First-principles data

Formula; Symmetry; Case; Theory; Remark; Formation energy [eV per atom]
HfSSe; P3m1; -; r²SCAN+rVV10; doubtful: it includes the strain energy of another functional's geometry; -1.71
AgAuSe; Cmcm; -; DFT (PBEsol); -; 0.07
GaBAsSb; Immm; -; PET-OMAD-S (machine-learned potential); -; 0.73
NaVSe₂; R3̄m; -; PET-OMat-S (machine-learned potential); -; -0.86
InGa₂AlSb₄; Cm; -; DFT-LDA; -; -0.09
Ba₂SrSeO₆; Fm3̄m; -; DFT (PBEsol); -; -2.25
ZrTi2O6; C222; -; DFT (PBE); -; -3.10
Fe7Pt4Ni3; Pm; -; DFT (PBEsol); -; -0.14
Cr₄Ir₇Si₆; Im3̄m; -; DFT (PBE); -; -0.41
Mg2SO; P4/mmm; -; DFT (PBE); doubtful: it includes the strain energy of another functional's geometry; -1.71
CdSnSeTe; P3m1; -; DFT (PBEsol); -; -0.31
TiMoC; R3m; -; SevenNet-0 (machine-learned potential); -; -0.54
Li₂S₃; Cmc2₁; -; r²SCAN+D3(BJ); doubtful: it includes the strain energy of another functional's geometry; -0.89
Rb₄PtNiH₄; P4/mmm; -; DFT (PBEsol); -; -0.11
BaCaZr₂O₆; P4/mmm; -; DFT-LDA; doubtful; -3.59
CdHgSn₂S₄; P3m1; -; optB88-vdW; -; -0.47
In₂SeS; P6̄m2; -; r2SCAN meta-GGA; doubtful: it includes the strain energy of another functional's geometry; -0.69
Pb₂FeTaO₆; Fm3̄m; -; PBE+U; -; -2.20
AlGaCdS4; -; sheet; r2SCAN meta-GGA; doubtful: it includes the strain energy of another functional's geometry; -0.76
Ni4GeSi; P-6m2; -; DFT (PBE); -; -0.38
SnPtSe₄; P3m1; -; PBE+rVV10L; -; -0.36
CdSiPSb; R3m; -; PET-OMAD-S (machine-learned potential); -; 0.22
LaAgSe₂; P2₁2₁2₁; -; DFT (PBEsol); -; -1.24
MgAg₄Cd₂Sn; R3̄m; -; PBE+D3; doubtful: it includes the strain energy of another functional's geometry; -0.16
ReMoO₆; P4mm; -; WC; -; -1.90
Ni8GeSi7; R3; -; vdW-DF-cx; doubtful: it includes the strain energy of another functional's geometry; -0.40
Ge4Se3S; Pc; -; rev-vdW-DF2; -; -0.28
NaGaF₄; R3̄m; -; PET-MAD-S 1.6 (machine-learned potential); -; -2.83
CaZrAl₈; C2/m; -; r2SCAN meta-GGA; -; -0.15
YAl4BN6; P3m1; -; DFT (PBEsol); -; -1.16
Ba4PbTi5O15; P4/mmm; -; WC; doubtful: it includes the strain energy of another functional's geometry; -3.02
PtPdSi; Amm2; -; LAK; doubtful: it includes the strain energy of another functional's geometry; -0.61